Within r2SCAN+rVV10, HgAl2SiSe4S2 in P-4 is found to have a density of 4.54 g/cm³, an energy above competing phases of 84 meV/atom and a cohesive energy of 3.71 eV/atom.
Within DFT (r2SCAN), the (021) surface of Hf3Co2CuInSb2 in Imm2 (no spin) (remark: may be polar) is found to have a surface energy of 1.92 J/m².
Within DFT (r2SCAN), YMg2B2N4Br in P-3m1 is found to have a magnetic moment of 0.00 μB per atom.
Within hybrid DFT (HSE06), SrLaInSeS3 in Pnma is found to have a computed least direct gap of 2.48 eV and a computed band gap with spin-orbit coupling of 2.39 eV.
CaTe2O5 in P21/c was studied in DFT (r2SCAN), where its magnetic moment equals 0.00 μB per atom.
NiAl in Cmcm was studied in DFT (r2SCAN), where its density equals 5.84 g/cm³, its energy above competing phases equals 188 meV/atom, its cohesive energy equals 4.61 eV/atom and its states at Fermi level equals 0.42 per eV per atom. When NiAl (Pm-3m) is measured, the density is 5.86 g/cm³.
Within DFT (PBEsol), the (21-30) surface of Zr3V2Si3C in P63/mcm is found to have a work function of 4.47 eV.
Within revTPSS, Mo2GaB2 in Pmmn is found to have a formation energy of -0.47 eV per atom.
Within r2SCAN+rVV10, Cu9Mg2GaSn4Te16 in P-42m is found to have a shear modulus of 18 GPa and a Young's modulus of 47 GPa.
SrSc4O6 in Cmcm was studied in DFT (r2SCAN), where its volume equals 12.1 Å³ per atom.
the Be2SnGeP4 (010) surface in P222_1 (slab: large) was studied in the study of adsorption in HSE06+D4 (starting from r2SCAN+rVV10's structures), where its adsorption energy of CO by HSE06+D4 equals -0.73 eV.
Ni3Mn3(AsO4)4 in R32 was studied in r2SCAN+U, where its volume equals 11.2 Å³ per atom.